Computed values

Crystal  Space group  Case  Functional  Remark  Result
amorphous oxide of In and Zn in the atomic ratio 1:2  -  In atom (bonded to 5 O and 1 H; to 5 O without the defect; 1.96 Å from the defect) at interstitial H (charge -1; as H on metal; nearest metals Zn at 1.6 Å, In at 2.0 Å, Zn at 2.3 Å, Zn at 2.8 Å and In at 3.3 Å)  r2SCAN  not checked against measurements; a learned potential made the glass; usually not the lowest form at this charge; without the cell's charged background, about 0.2 eV higher per unit of positive charge; with the core hole its sign may differ  initial-state In 1s binding-energy shift (relative to its element's mean in the defect-free film) 0.11 eV; initial-state In 1s binding-energy shift (relative to the same atom without the defect) -0.14 eV
sapphire (Al2O3)  -  point defect As_Al, direction-averaged, q = +2, n_def = 1e20 cm⁻³, carrier-phonon scattering not included  PBEsol (partly with r2SCAN force constants) + T-matrix and Boltzmann transport  the same calculation in r2SCAN missed its lab check on dopants that give free carriers; the defect's scattering is probably a little low  lattice thermal conductivity at 300 K (with only the defect's force-constant change) 33.9 W/(m K)
neutral complex [Ni(OH)3(H2O)3] in water  -  oct., spin mult. 2  B3LYP-D4/C-PCM with no outer waters  -  highest harmonic wavenumber 3825 cm-1
wurtzite AlN with Be on 12.5% of the cation sites and Ti on 12.5% of the cation sites  -  stress-free, one quasi-random Al36Be6Ti6N48 cell  PBEsol  -  static permittivity perpendicular to c (at fixed strain) 10.07; static permittivity along c (at fixed strain) 13.84
amorphous SiO2 with an areal fluorine density of 4.1 atoms/nm²  -  etch step (*O)SiF3 + FNO(g) → *ONO + SiF4(g) (FNO breaking the last Si-O back bond; once the site has reacted with 1 HF), Si center with bond distances of 1.56, 1.57 and 1.57 Å to F and 1.61 Å to O before reaction, 1.61 Å bond cleaved, 1.45 nm² simulation cell  HSE06-D3(BJ)//r2SCAN+rVV10 with a CCSD(T) cluster correction  r2SCAN+rVV10 missed its lab check on barriers; a lower path may exist; one patch of a glass that a learned potential made; one site of one small amorphous model; the surface is metastable, as it has a lower form  activation barrier (from the adsorbed state) 0.48 eV; transition-state energy (relative to the separated reactants) 0.31 eV; reverse barrier (from the adsorbed products) 0.63 eV
amorphous oxide of In and Ga in the atomic ratio 1:1  -  Ga atom (bonded to 4 O; 3.60 Å from the defect) at an O vacancy holding two H (charge +2; as one H on metal and a hydroxyl; the missing O was bonded to 2 In and 1 Ga; nearest metals Ga at 1.9 Å, In at 2.3 Å, In at 2.3 Å, Ga at 3.6 Å and In at 3.7 Å)  r2SCAN  not checked against measurements; a learned potential made the glass; without the cell's charged background, about 0.2 eV higher per unit of positive charge; with the core hole its sign may differ  initial-state Ga 1s binding-energy shift (relative to its element's mean in the defect-free film) -0.03 eV; initial-state Ga 1s binding-energy shift (relative to the same atom without the defect) 0.21 eV
Ge(111), with one H on each top Ge atom  -  etch step (*Ge)GeF3 + HF(g) → *GeH + GeF4(g) (HF breaking the last Ge-Ge back bond; once the site has reacted with 2 HF), 1.25 nm² cell  RPBE//r2SCAN+rVV10  not checked against measurements  adsorption energy before reaction (negative if bound) -0.13 eV; reaction energy (from the separated reactants to the separated products, at the best site found) -0.22 eV
the reaction CHCHCC(C)O* → CCHCC(C)O* + H* on Ir(211)  -  -  RPBE//rev-vdW-DF2  not checked against measurements  reaction energy (each species adsorbed separately) 0.16 eV
substitutional Cu on one Si site 5.1 Å below the Si-terminated PtSi(011) surface  -  b < a < c setting  r2SCAN+rVV10 on rescaled rev-vdW-DF2 geometries  the same calculation in rev-vdW-DF2 missed its lab check on pure metals  substitution energy (Cu taken from solid Cu, Si returned to solid Si) 0.49 eV
disordered RuO2/Ru(0001) with 3.8 OH nm⁻², a stand-in for ruthenium's native oxide  -  reaction O-H* + MoOCl4 → O-MoOCl3* + HCl, simulation cell cross-section 1.57 nm²  r2SCAN+rVV10  not checked against measurements; one patch of a glass that a learned potential made; other bonds change too  reaction energy (from the separated reactants to the adsorbed products) -2.17 eV; reaction energy (from the separated reactants to the separated products) -1.65 eV; desorption energy of the gaseous product 0.52 eV
amorphous phase of InGaZnO4 (270 K/ps quench)  -  O atom (of those within 4 Å) whose 1s level changes most at an O vacancy (charge +2)  r2SCAN with a full core hole  such values missed their lab check; a learned potential made the glass; some sites aren't minima in HSE06; some sites include a lasting rearrangement of the glass  onset of the O K-edge absorption (where the cross-section reaches 0.25 Mb, with 1 eV broadening, calibrated to ZnO's measured peak, mean over 16 sites) 531.86 eV; onset of the O K-edge absorption (where the cross-section reaches 0.25 Mb, with 1 eV broadening, calibrated to ZnO's measured peak, lowest of 16 sites) 530.27 eV; onset of the O K-edge absorption (where the cross-section reaches 0.25 Mb, with 1 eV broadening, calibrated to ZnO's measured peak, highest of 16 sites) 532.72 eV; scatter (1σ) of the onset of the O K-edge absorption (over 16 sites) 0.79 eV; onset of the O K-edge absorption (where the cross-section reaches 0.25 Mb, with 1 eV broadening, calibrated to ZnO's measured peak, mean over the 3 sites where it's bonded to 1 In and 2 Ga) 532.25 eV; onset of the O K-edge absorption (where the cross-section reaches 0.25 Mb, with 1 eV broadening, calibrated to ZnO's measured peak, mean over the 4 sites where it's bonded to 1 In, 1 Ga and 2 Zn) 532.07 eV
amorphous In-Ga-Zn-O (In:Ga:Zn = 4:2:3)  -  O atom (bonded to 1 In and 2 Ga; 3.28 Å from the defect) at interstitial H (charge -1; as a hydroxyl; nearest metals Zn at 2.5 Å, Zn at 2.5 Å, In at 2.6 Å, In at 2.9 Å and In at 3.0 Å)  r2SCAN  such values missed their lab check; a learned potential made the glass; it may ionize in a larger cell; metals trap two of the electrons, and in HSE06 such forms are almost never as stable as charge +1  quadrupole coupling C_Q of ¹⁷O 4.93 MHz; field-gradient asymmetry η 0.13
zinc blende Ga0.75Sc0.25N doped with 16.7% Gd on the cation sites  -  cell and ions relaxed to zero stress, single Ga28Sc12Gd8N48 SQS cell  HSE06 on r2SCAN+rVV10 geometries  not checked against measurements; 4f levels left out  highest filled level relative to the wurtzite phase's (aligned at the anions) 0.01 eV; lowest empty level relative to the wurtzite phase's (aligned at the anions) -0.13 eV
reaction of SiHCl3 with (CH3)2NNH2 to form SiHCl2NHN(CH3)2 and HCl in the gas phase  -  -  r2SCAN-D4//ωB97X-D3(BJ)  the same calculation in ωB97M-V missed its lab check on activation energies  activation enthalpy at 298 K (from separated reactants, singlet path) 40.1 kJ/mol
mixed adlayer of H2S, SH and H on sphalerite-structure ZnS(110), formed by adsorbing one molecule per top-layer Zn and dissociating a third of the molecules  -  band of the S-H stretch of SH2 bonded to Zn (mixed with the S-H stretch of SH bonded to Zn; the highest in wavenumber of 6 such; one mode per cell), supercell cross-section 1.2 nm²  rev-vdW-DF2  -  mean length of the stretching bonds 1.360 Å
diamond cubic Si  Fd-3m  B on Si's site next to interstitial C, charge 0, C2v symmetry, atom: the defect's C, with 1 B and 2 Si as neighbours  r2SCAN  -  single-atom (Einstein) wavenumber (stiffest axis, with all other atoms held) 868 cm-1; single-atom (Einstein) wavenumber (middle axis, with all other atoms held) 718 cm-1; single-atom (Einstein) wavenumber (softest axis, with all other atoms held) 322 cm-1
MeNHNH2 adsorbed on bare Cu(111)  -  adsorbed as the whole molecule, 1.14 per square nanometre  r2SCAN+rVV10  -  deformation energy of the surface 0.11 eV; deformation energy of the adsorbate 0.15 eV; interaction energy of the deformed adsorbate and surface -1.40 eV; nonlocal dispersion term of the adsorption energy -0.34 eV
4H-SiC(0001), with one H on each top Si atom, after replacing 9.2 H per nm² by F  -  0.98 nm^2 surface supercell  RPBE//r2SCAN+rVV10  a rebuilt layer, which a real surface needn't reach; on the hexagonally stacked one of this polytype's two terraces; r2SCAN+rVV10 missed its lab check on level shifts  shift of the vacuum level from the unmodified surface (against the potential deep in the slab) 1.52 eV
Br–Zr pair (neutral atoms, isolated)  -  pair energy minus the sum of the isolated-atom energies, lowest state found  scalar-relativistic PBE0  not checked against measurements  interaction energy (0.3 Å apart) 8848.4 eV; interaction energy (0.35 Å apart) 5935.4 eV; interaction energy (0.4 Å apart) 4118.8 eV; interaction energy (0.45 Å apart) 2984.4 eV; interaction energy (0.5 Å apart) 2196.3 eV; interaction energy (0.6 Å apart) 1169.0 eV
amorphous oxide of In and Zn in the atomic ratio 1:3  -  O atom (neighbours Zn at 1.85 Å (which has 4 O), Zn at 1.86 Å (4 O), In at 2.02 Å (6 O); 3.45 Å from the defect) at an O vacancy (charge +2; the missing O was bonded to 4 Zn; nearest metals Zn at 2.4 Å, Zn at 2.5 Å, Zn at 2.6 Å, Zn at 2.6 Å and Zn at 3.3 Å)  r2SCAN  not checked against measurements; a learned potential made the glass; includes a lasting rearrangement of the glass; without the cell's charged background, about 0.2 eV higher per unit of positive charge; with the core hole its sign may differ  initial-state O 1s binding-energy shift (relative to its element's mean in the defect-free film) -0.73 eV; initial-state O 1s binding-energy shift (relative to the same atom without the defect) -0.99 eV
baddeleyite-type HfO2  -  N_O-V_O associate, charge +3, on the O site with 3 Hf at 2.04 to 2.14 Å, atom: O with 1 N at 1.53 Å and 2 Hf at 2.06 to 2.17 Å, 1.5 Å from the defect  r2SCAN  -  Bader charge of O (ground state) -0.93 e; change in the Bader charge of O (from the perfect crystal) 0.36 e
single Ru adatom on Ru(0001) with 25% of the surface-layer atoms replaced by Mo  -  -  RPBE  not checked against measurements; the added element's arrangement is assumed  hopping diffusion barrier in the easiest direction 0.610 eV
gas-phase reaction SbMe2(SiMe3) → SbMe2 + SiMe3  -  -  ωB97M(2)//PBE0-D3(BJ)  -  bond dissociation enthalpy at 298 K 257.2 kJ/mol
fluorite CaF2  -  point defect Ru_i, Δμi = 0 for all elements, relative to the elemental phases  HSE06  a lower state may be missing; a hybrid suits this metal reservoir poorly; not checked against measurements  formation energy with Fermi level in mid gap 4.90 eV; most stable charge with Fermi level in mid gap 1 e; formation energy with Fermi level at valence band top (charge +4) -8.42 eV; formation energy with Fermi level at valence band top (charge +3) -7.20 eV; formation energy with Fermi level at valence band top (charge +2) -4.02 eV; formation energy with Fermi level at valence band top (charge +1) 0.18 eV